When Mo_6 on low-temperature (α) cristobalite SiO2(101), 4.9 F·nm⁻² (energetically preferred flat adsorption geometry) is calculated with r2SCAN+rVV10 (remark: the flat form isn't level), the shortest Mo-Mo bond length in the cluster is 2.07 angstrom, the shortest bond length to surface O is 2.13 angstrom, the cluster charge by Bader (QTAIM) partitioning is 1.27 e, the net Hirshfeld spin moment of the cluster is 0.0 μB and the adhesion energy relative to the free cluster frozen in its supported geometry (positive = bound) is 1.63 eV.